{"formula": "reduced-density amorphous InGaZnO4 (ρ = 4.75 g cm⁻³)", "case": "O atom (neighbours Ga at 1.86 Å (which has 4 O), Ga at 1.88 Å (4 O), In at 2.16 Å (5 O)), quenched sample no. 2, free of defects, convolved with a 1 eV broadening function, energies calibrated on the observed peak of ZnO", "xc": "r2SCAN with half a core hole", "remark": "not checked against measurements; a learned potential made the glass", "peak cross-section of the O K-edge absorption (1st of 2 peaks) [Mb]": 1.36, "peak cross-section of the O K-edge absorption (2nd of 2 peaks) [Mb]": 1.15}
{"formula": "amorphous In-Ga oxide (In:Ga = 1:1)", "case": "O atom (neighbours In at 2.14 Å (which has 5 O), In at 2.19 Å (6 O), In at 2.23 Å (6 O), In at 2.26 Å (6 O); 2.36 Å from the defect) at an O vacancy (charge +2; the missing O was bonded to 2 In and 1 Ga; nearest metals In at 2.1 Å, Ga at 2.5 Å, In at 2.6 Å, In at 3.2 Å and In at 3.3 Å), 1 eV broadening, energy scale calibrated to ZnO's measured peak", "xc": "r2SCAN with half a core hole", "remark": "not checked against measurements; a learned potential made the glass; includes a lasting rearrangement of the glass", "peak cross-section of the O K-edge absorption (1st of 3 peaks) [Mb]": 1.64, "peak cross-section of the O K-edge absorption (2nd of 3 peaks) [Mb]": 0.80, "peak cross-section of the O K-edge absorption (3rd of 3 peaks) [Mb]": 0.67}
{"formula": "amorphous In-Ga-Zn oxide (In:Ga:Zn = 1:1:4)", "case": "O atom (neighbours Ga at 1.91 Å (which has 4 O), Zn at 1.93 Å (4 O), Zn at 1.95 Å (4 O), Zn at 2.00 Å (3 O)), defect-free, quenched sample 1, 1 eV broadening, energy scale calibrated to ZnO's measured peak", "xc": "LAK with a full core hole on r2SCAN geometries", "remark": "not checked against measurements; a learned potential made the glass", "peak cross-section of the O K-edge absorption (1st of 4 peaks) [Mb]": 1.20, "peak cross-section of the O K-edge absorption (2nd of 4 peaks) [Mb]": 0.88, "peak cross-section of the O K-edge absorption (3rd of 4 peaks) [Mb]": 0.90, "peak cross-section of the O K-edge absorption (4th of 4 peaks) [Mb]": 0.43}
{"formula": "amorphous In-Zn oxide (In:Zn = 1:3)", "case": "O atom (neighbours Zn at 2.08 Å (which has 5 O), Zn at 2.09 Å (5 O), In at 2.10 Å (5 O), In at 2.12 Å (5 O)), defect-free, quenched sample 2, 1 eV broadening, energy scale calibrated to ZnO's measured peak", "xc": "r2SCAN with half a core hole", "remark": "not checked against measurements; a learned potential made the glass", "peak cross-section of the O K-edge absorption (1st of 2 peaks) [Mb]": 0.75, "peak cross-section of the O K-edge absorption (2nd of 2 peaks) [Mb]": 1.14}